Simulation summary

According to DD-PBE0 on HSE06 geometries, C(O)–N(O) in baddeleyite (ZrO2) (charge +2, spin 1/2, on the O site with 3 Zr at a mean 2.09 Å and the O site with 3 Zr at a mean 2.09 Å, about C1 symmetry, nucleus: Zr with 5 O at 2.06 to 2.18 Å, 1 N at 2.28 Å and 1 C at 2.29 Å, 2.29 Å from the atom with the most spin) (remark: hardly checked against measurements for such a metal; the orbital term is left out, and may be large; the isotropic part lacks core polarization) has a b(⁹¹Zr) (axial hf coupling, A∥ = a + 2b) of -16.5 MHz.